According to HSE06, CaNb4Se8 (C2/m) has a computed direct gap Eg^dir of 0.16 eV.
At the HSE06 level, SnIn₄S₇ (Pc, No. 7) shows a computed direct gap Eg^dir of 2.71 eV, a computed band gap with SOC of 2.59 eV and a computed minimum vertical band gap in the presence of SOC of 2.71 eV.
At the HSE06 level, Sr2CaTaO6 (P21/c) shows a computed direct gap Eg^dir of 0.37 eV.
According to HSE06, PtPS (Pbcn) has a computed direct gap Eg^dir of 2.66 eV, a computed band gap with SOC of 2.38 eV and a computed minimum vertical band gap in the presence of SOC of 2.58 eV.
According to r2SCAN, Be₂LiNa₃H₈ (P3̄m1, No. 164) has a computed direct gap Eg^dir of 5.69 eV.
At the HSE06 level, TaP₄S₄Cl₅ (P1̄, No. 2) shows a computed direct gap Eg^dir of 2.54 eV, a computed band gap with SOC of 2.47 eV and a computed minimum vertical band gap in the presence of SOC of 2.47 eV.
At the HSE06 level, RuGa3 (P42/mnm) shows a computed direct gap Eg^dir of 1.23 eV and a computed band gap with SOC of 0.80 eV.
According to HSE06, Ga₂InAgCl₈ (P3̄, No. 147) has a computed direct gap Eg^dir of 4.81 eV and a computed band gap with SOC of 4.71 eV.